Computed values

Formula; Symmetry; System; Functional; Remark; Electron band mass [mₑ]
tetragonal InCd2NaS4; I-42m, no. 121; -; PBEsol; -; 0.18
C8H18N2S4; C2/m; -; LDA; -; 1.58
monoclinic ordered Ta1.5Nb0.5O5; Cm, no. 8; at 8 GPa; GLLB-SC; doubtful: the cell's symmetry or starting geometry may have kept it from a lower structure; 1.41
Li2SrCrO4; I-42m; -; AM05+U; -; 2.16
tetragonal ordered Cs1.5Rb0.5S; P-4m2, no. 115; -; r2SCAN; -; 0.36
triclinic C8H5ClN4; P-1, no. 2; (001) in-plane biaxial strain of +0.5%; r2SCAN; -; 3.71
rhombohedral Sc2Se2S; R3m, no. 160; -; TASK; -; 0.75
trigonal ZnCd2MgTe4; P3m1, no. 156; -; r2SCAN; -; 0.13
tetragonal Nb5Li2K3O15; P4/mbm, no. 127; (110) in-plane biaxial strain of -1.5%; HSE06; -; 0.51
M-type lutetium tantalate; -; +1% biaxial strain parallel to (001), zero out-of-plane strain; PBEsol; -; 1.49
Mo3WO12; Cm; +1% biaxial strain in the (001) plane; SOGGA11; doubtful; 1.08
triclinic C7H7ClN2S; P-1, no. 2; at 2 GPa; r2SCAN+D4; doubtful; 2.82
rhombohedral Pb2TlKBr6; R3, no. 146; -; SCAN; -; 0.58
triclinic Ga2ZnMg3P2N8; P1, no. 1; -; AM05; -; 0.32
hexagonal VNbLi2S4; P-6m2, no. 187; -; TASK; doubtful: the result may have an error that comes from the set-up or the analysis; 0.81
rhombohedral ordered In0.5Al0.5Sb; R3m, no. 160; (0001) in-plane biaxial strain of -2%; LDA; doubtful: the gap is so narrow that the bands may be inverted; 0.02